ordered Hf0.125Zr0.75Ti0.125 in Amm2
functional: r²SCAN
formation enthalpy: 0.04 eV atom⁻¹

YRh3P in I4mm
functional: r²SCAN
formation enthalpy: -0.99 eV atom⁻¹